DFT results

the reaction Co(iPr-dad)2(g) + Si2H6(g) → CoSi2(s) + 2 iPr-dad(g) + 3 H2(g) (iPr-dad: 1,4-diisopropyl-1,4-diazabutadiene) was studied in r2SCAN+rVV10//rev-vdW-DF2 (remark: this method missed its lab check, putting depositions too far uphill), where its electronic reaction energy equals -0.80 eV, its reaction free energy with each gas at 1 bar (200 °C) equals -2.80 eV, its reaction free energy with each gas at 1 bar (300 °C) equals -3.18 eV and its reaction free energy with each gas at 1 bar (400 °C) equals -3.56 eV. Within HSE06 on r2SCAN geometries, AlSb (F-43m) at a substitutional Cd doping level of 5.4×10²⁰ cm⁻³ (Al-site dopant fraction x = 3.12%) (without spin-orbit coupling, r2SCAN+rVV10 cell size and shape kept as before doping, periodically spaced neutral dopants) (remark: this method missed its lab check) is found to have a calculated change in the band gap on doping (between the host-like band edges) of -0.076 eV. Within r2SCAN+rVV10, the ligand transfer F* + BF2Cl → Cl* + BF3, which hands Cl to a top Si atom (originally bonded to 3 O and 1 F) on α-cristobalite SiO2(101) with 4.9 F per nm² (1.63 nm² cell) (remark: not checked against measurements) is found to have an adsorption energy before reaction (negative if bound) of -0.31 eV, a reaction energy (from the separated reactants to the separated products) of -0.10 eV, a reaction energy (from the separated reactants to the adsorbed products, before desorption) of -0.40 eV and a desorption energy of the gaseous product of 0.30 eV. the aqueous cleavage of the Si-O bond of Si(CH3)2(OH)-OSi(OH)3 (a cluster model of a low-k organosilicate) by water (helped by NH3) (3 further explicit waters, etchant at 1 mol/L, associative path) was studied in ωB97M-V/C-PCM//B3LYP-D4 (remark: this method missed its lab check; the change with temperature is unreliable), where its log10 of the Eyring rate per bond in s⁻¹ (80 °C, 1 mol/L of etchant) equals -2.8. NiCp2 adsorbed on Si(111), with one H on each top Si atom (associative (non-dissociative) adsorption at 0.87 nm⁻²) was studied in HSE06-D3//r2SCAN+rVV10 (remark: not checked against measurements), where its adsorption energy (negative if bound) equals -0.48 eV. Within B3LYP-D4/C-PCM, F⁻-induced scission of the Si-Br bond of the halogen-etched Si model cluster Si(SiH3)3-Br in water (no additional explicit waters, 1 M etchant, direct pathway without adduct formation) (remark: this method missed its lab check; rough, as its top isn't a saddle; with so few waters the barrier may be far off) is found to have a Gibbs energy rise at 25 °C (between the two points that set ωB97M-V's barrier) of 22.4 kJ/mol. Within ωB97M-V//ωB97X-D3(BJ), gaseous P(NEtMe)(OH) (name: (ethylmethylamido)(hydroxo)phosphorus) (remark: not checked against measurements) is found to have an adiabatic ionization energy of 5.77 eV. Si on Hf's site next to Y on Hf's site in monoclinic HfO2 (P21/c) (charge 0, spin 1/2, about C1 symmetry, nucleus: Hf with 7 O at 2.01 to 2.27 Å, 2.12 Å from the atom with the most spin) was studied in HSE06 (remark: a lower, rearranged state exists; the isotropic part lacks core polarization), where its isotropic ¹⁷⁷Hf hyperfine coupling a equals -22.1 MHz and its axial ¹⁷⁷Hf hyperfine coupling b (A∥ = a + 2b) equals 0.81 MHz. Within rev-vdW-DF2//r2SCAN+rVV10, the removal of one surface atom as Ta(g) on initially bare c-TaN(100), with 5.2 N per nm² each exchanged for 2 O (0.77 nm² supercell) (remark: not checked against measurements; a rebuilt layer, which a real surface needn't reach; an upper bound; r2SCAN+rVV10's magnetism here may be an artefact; the slab may be too thin; the starting surface has a lower form) is found to have a removal energy (at the easiest site found, with any ligands taken from the surface) of 11.98 eV. Within r2SCAN, an O atom (bonded to 2 In and 1 Ga at 1.87 to 2.13 Å) in amorphous In-Ga-Zn oxide (In:Ga:Zn = 5:1:3) (defect-free, quenched sample 5) (remark: such values missed their lab check; a learned potential made the glass) is found to have a quadrupole coupling C_Q of ¹⁷O of 4.71 MHz and a field-gradient asymmetry η of 0.36. a normal As–As bond in the vicinity of the GaAs(001)/Al2O3 interface (GaAs with As termination) (1.0 Å into the GaAs from interface 1, the upper As-terminated (001) face of GaAs against Al2O3, total charge 0, reaction: As-As + NH3 → As-NH2 + H-As) was studied in HISS (remark: one path at one site in one model; not checked against measurements), where its energy of the initial state relative to the neutral site alone and NH3 in the gas equals -0.70 eV and its energy of the transition state relative to the neutral site alone and NH3 in the gas equals 1.63 eV. Within r2SCAN+rVV10, a shorted capacitor of wurtzite GaN (0001) between SrO-ended SrNbO3(001) electrodes (8 cation planes thick, cubic perovskite SrNbO3 strained to fit the film, abrupt single-domain model, at the interface that the polarization points away from) (remark: not checked against measurements; an electrode reconstructed) is found to have an areal density of contacts from the film's N to the electrode's Sr of 17.7 per nm², a shortest length of contacts from the film's N to the electrode's Sr of 2.43 Å, a mean length of contacts from the film's N to the electrode's Sr of 2.63 Å, an areal density of contacts from the film's Ga to the electrode's Sr of 17.7 per nm², a shortest length of contacts from the film's Ga to the electrode's Sr of 2.82 Å and a mean length of contacts from the film's Ga to the electrode's Sr of 3.21 Å. Within r2SCAN on HSE06 geometries, N on O's site next to N on O's site in HfZrO4 (Pc) (polar orthorhombic phase, Hf and Zr in alternate (001) planes, charge +1, spin 1/2, on the O site with 1 Hf and 2 Zr at a mean 2.11 Å and the O site with 1 Hf and 2 Zr at a mean 2.11 Å, about C1 symmetry) is found to have a net spin on all the Hf atoms of 0.04 electrons, a net spin on all the N atoms of 0.83 electrons, a net spin on all the O atoms of 0.09 electrons and a net spin on all the Zr atoms of 0.04 electrons. Within r2SCAN, a silicon–hydrogen defect pair (Si_Y–H_i) in cubic Y2O3 (charge 0, C3 symmetry, local vibrational mode: the 3rd highest of 4, 2-fold degenerate) (remark: its lab check passed, but had no case like this; the structure may be metastable in r2SCAN) is found to have an isotope shift of the harmonic wavenumber (³⁰Si in place of ²⁸Si at the defect's Si) of -11.6 cm-1. Hf on Al's site next to S on N's site in wurtzite AlN (P63mc) (in its lowest form at each charge) was studied in DD-r2SCAN (remark: not checked against measurements), where its relaxation volume (charge 0) equals 21.2 Å³, its slope of the formation energy with tensile biaxial strain in the (001) plane (charge 0) equals -457 meV/% and its slope of the formation energy with tensile strain under uniaxial stress along [100] (charge 0) equals -163 meV/%. the reactant-side complex in the gas-phase protolytic ligand exchange ReF6 + (CH3)2NNH2 → Re(CH3N(CH3)NH)F5 + HF (spin doublet) was studied in r2SCAN-D4//ωB97X-D3(BJ) (remark: not checked against measurements; strong spin-orbit coupling is left out), where its enthalpy at 298 K relative to the separated reactants equals -79.9 kJ/mol. gaseous Se(NEtMe)2⁻ (doublet, in loosely held pieces, anion of: bis(ethylmethylamido)selenium) was studied in ωB97X-D3(BJ), where its zero-point energy equals 5.926 eV. Within r2SCAN+rVV10, a vacuum-separated Hf0.5Zr0.5O2 (001) slab containing 6 cation planes and constructed from the non-centrosymmetric orthorhombic structure (space group Pca2_1) (polarization parallel to c, Hf and Zr on alternate planes, 1×2 cell, 2 × (OH⁻ added at the polarization's positive face, H⁺ added at its negative face), 1 Be substituting Hf and 1 O vacancy per 53 Å² cell, dopants in the outermost cation layer at the polarization's positive face) (remark: not checked against measurements; includes a lasting rearrangement of the host; sensitive to the arrangement of H; the k-mesh can miss a band edge) is found to have an ionisation energy (polarization's positive face) of 6.83 eV, an ionisation energy (polarization's negative face) of 5.69 eV, an electron affinity (polarization's positive face) of 2.82 eV, an electron affinity (polarization's negative face) of 1.68 eV and a calculated band gap (counting any surface states) of 4.0 eV. A chlorine–nitrogen defect pair (Cl_O–N_O) in corundum (Al2O3) (charge +1, spin 1/2, about C1 symmetry, nucleus: O with 4 Al at 1.86 to 2.00 Å, 2.64 Å from the atom with the most spin) was studied in HSE06, where its principal ¹⁷O hyperfine value (smallest in size) equals -8.56 MHz, its principal ¹⁷O hyperfine value (middle in size) equals -8.58 MHz, its principal ¹⁷O hyperfine value (largest in size) equals -28.8 MHz and its core-polarization part of the isotropic ¹⁷O hyperfine coupling equals 5.19 MHz. the dissociation of adsorbed H2O2 into adsorbed OOH and H on O-precovered Mo(110) (10.7 O atoms per nm²) (supercell area of 1.12 nm²) was studied in harmonic transition-state theory on r2SCAN+rVV10//rev-vdW-DF2 (remark: the same calculation in rev-vdW-DF2 missed its lab check on clean surfaces' barriers; an adsorbed state may be short-lived; the layer has a lower arrangement that the search missed; only an estimate, as no saddle converged), where its log10 of the forward rate constant in s⁻¹ (200 °C) equals 4.3, its log10 of the forward rate constant in s⁻¹ (300 °C) equals 5.7 and its log10 of the forward rate constant in s⁻¹ (400 °C) equals 6.7. a lone B ad-atom on Ta(110) was studied in RPBE (remark: the same calculation in r2SCAN+rVV10 missed its lab check on barriers), where its hopping diffusion barrier in the easiest direction equals 1.071 eV. Within ωB97M-V/SMD//B3LYP-D4, the aqueous cleavage of the Si-Br bond of Si(SiH3)3-Br (a cluster model of silicon after a halogen's etch) by HF2⁻ (4 further explicit waters, etchant at 1 mol/L, associative path) (remark: this method missed its lab check; rough, as its top isn't a saddle) is found to have a gas-phase electronic part of the Gibbs energy barrier at 25 °C of -81.6 kJ/mol, a continuum solvation part of the Gibbs energy barrier at 25 °C of 41.6 kJ/mol, a zero-point part of the Gibbs energy barrier at 25 °C of 8.0 kJ/mol, a thermal enthalpy part of the Gibbs energy barrier at 25 °C of 4.9 kJ/mol and an entropic (-TΔS) part of the Gibbs energy barrier at 25 °C of 43.3 kJ/mol. the reaction Si2H6* → 2 SiH3* on Rh(111) precovered with 2.5 Me-amd per nm² (1.57 nm² cell, Me-amd: N,N'-dimethylacetamidinate) was studied in RPBE//rev-vdW-DF2 (remark: a bond is so stretched that an adsorbate may be little more than its pieces; the path may rise further; only an estimate, as no saddle converged; further bonds break past the saddle), where its reverse activation barrier from the separately adsorbed products equals 3.31 eV. Within HSE06, interstitial H near the interface of pseudomorphic Al0.25Ga0.75As on GaAs(001) (5.7 Å into the GaAs from interface 1, bonded to 1 As + 1 Ga at charge +1, bonded to 1 Ga at charge -1) (remark: one site in one model; this method missed its lab check) is found to have an isotropic As-75 hyperfine coupling of the atom with the most spin (charge state 0) of 305.1 MHz. Migration of the Pd_Nb–v_Nb pair in Nb (Im-3m, #229) (path: the lowest for long-range travel) was studied in PBEsol (remark: an unconfirmed saddle; this method missed its lab check), where its lowest principal value of the saddle's elastic dipole less the ground state's orientation average (positive if it expands the crystal) equals -3.4 eV, its middle principal value of the saddle's elastic dipole less the ground state's orientation average (positive if it expands the crystal) equals 3.5 eV and its highest principal value of the saddle's elastic dipole less the ground state's orientation average (positive if it expands the crystal) equals 3.5 eV. Within RPBE//r2SCAN+rVV10, the ligand transfer F* + In(CH3)3 → CH3* + InF(CH3)2, which hands CH3 to a top Zr atom (originally bonded to 5 F and 3 O) on fluorinated m-ZrO2(-111) with 18.0 F/nm² (1.33 nm² supercell) (remark: r2SCAN+rVV10 missed its lab check on barriers; a lower path may exist; a more strongly bound state lies off this path; the starting site has a lower form; the surface is metastable, as it has a lower form) is found to have an overall barrier (largest rise from any state to a later one, desorption included) of 1.09 eV. Within LDA on r2SCAN+rVV10 geometries, a shorted capacitor of polar (Pca21) Hf0.5Zr0.5O2 (001) between O-ended IrO2(100) electrodes (8 cation planes thick, ordered alloy, rutile IrO2 strained to fit the film, abrupt single-domain model, polarization counted from cubic fluorite, with 1/2 N added for each outermost cation at its top interface, at the top electrode) (remark: the same calculation in r2SCAN+rVV10 missed its lab check; an electrode reconstructed; includes any change in the interface's bonding) is found to have a change in the electron barrier on polarization switching (pointing away from the electrode minus toward it) of 0.21 eV. Within r2SCAN, an O atom (bonded to 2 In and 1 Ga; 2.80 Å from the defect) at interstitial H (charge -1; as H on metal; nearest metals Zn at 1.6 Å, In at 2.0 Å, In at 2.7 Å, Ga at 3.1 Å and In at 3.4 Å) in amorphous indium gallium zinc oxide with an atomic ratio of In:Ga:Zn = 3:1:1 (remark: not checked against measurements; a learned potential made the glass; usually not the lowest form at this charge; without the cell's charged background, about 0.2 eV higher per unit of positive charge; with the core hole its sign may differ) is found to have an initial-state O 1s binding-energy shift (relative to its element's mean in the defect-free film) of 0.06 eV and an initial-state O 1s binding-energy shift (relative to the same atom without the defect) of -0.02 eV. the reactant complex of the gas-phase abstraction WO2Cl2 + SiCl3 → WO2Cl + SiCl4 (doublet) was studied in ωB97X-D3(BJ), where its entropy at 298 K and 1 bar relative to the separated reactants equals -154.8 J/(mol K), its W-Cl distance (additional bond between the two reactants) equals 3.23 Å, its W-Cl Mayer bond order (additional bond between the two reactants) equals 0.14, its total Hirshfeld charge on the first reactant's atoms equals -0.03 e and its net spin population on the first reactant's atoms equals 0.05. An O atom (bonded to 3 In and 1 Ga; to 2 In and 1 Ga without the defect; 2.90 Å from the defect) at an O vacancy holding one H (charge +1; as H on metal; the missing O was bonded to 2 In and 2 Ga; nearest metals Ga at 1.8 Å, Ga at 2.6 Å, In at 2.7 Å, Ga at 3.5 Å and Ga at 3.5 Å) in amorphous In-Ga mixed oxide with a molar In-to-Ga ratio of 2:1 was studied in r2SCAN (remark: not checked against measurements; a learned potential made the glass; includes a lasting rearrangement of the glass; without the cell's charged background, about 0.2 eV higher per unit of positive charge; with the core hole its sign may differ), where its initial-state O 1s binding-energy shift (relative to its element's mean in the defect-free film) equals 0.46 eV and its initial-state O 1s binding-energy shift (relative to the same atom without the defect) equals 0.02 eV. A Ga atom (bonded to 4 O at 1.79 to 1.88 Å) (the higher in coupling of 2 such) in amorphous Ga-Zn mixed oxide with a molar Ga-to-Zn ratio of 5:1 (quenched, defect-free, sample ID 8) was studied in HSE06 on r2SCAN geometries (remark: such values missed their lab check; a learned potential made the glass), where its quadrupole coupling C_Q of ⁷¹Ga equals -19.1 MHz. Within HSE06 ΔSCF on r2SCAN geometries, a Ga atom (with a share of the trapped electrons; neighbours O at 1.87, 1.97 and 2.04 Å; nearest metal Ga at 2.54 Å; 3.99 Å from the defect) at an O vacancy holding one H (charge -1; as H on metal; the missing O was bonded to 2 In and 2 Ga; nearest metals Ga at 1.9 Å, In at 2.1 Å, In at 2.2 Å, Ga at 2.3 Å and Ga at 3.6 Å) in amorphous In-Ga oxide (In:Ga = 1:1) (remark: not checked against measurements; a learned potential made the glass; metals trap two of the electrons, and in HSE06 such forms are almost never as stable as charge +1; without the cell's charged background, about 0.2 eV higher per unit of positive charge) is found to have a core-level Ga 2p binding-energy shift (relative to its element's mean in the defect-free film) of -0.57 eV.